{"compound": "V_O with added Cl near the a-Al₂O₃/a-In₃GaZn₂O₈ interface", "system": "a-Al₂O₃ side of interface 1, d = 0.4 Å", "method": "r²SCAN", "remark": "one site in one model; shallow levels aren't counted", "stable charge q between the valence and conduction band edges of a-In₃GaZn₂O₈ [e]": 1}
{"compound": "V_O with added Cl near the a-HfO₂/a-In₃GaZn₂O₈ interface", "system": "a-HfO₂ side of interface 1, d = 0.1 Å", "method": "HSE", "remark": "one site in one model; shallow levels aren't counted", "stable charge q between the valence and conduction band edges of a-In₃GaZn₂O₈ [e]": 1}